Task: estimate the vdW-DF result for Nb3WPt8 intermetallic (Immm).
Answer: calculated Eg 0.00 eV

Task: estimate the PET-MAD-S 1.6 (machine-learned potential) result for Cd5SeTe4 (I-4).
Answer: minimum optical phonon frequency ω_min at the Γ point (imaginary modes negative) 39.52 cm-1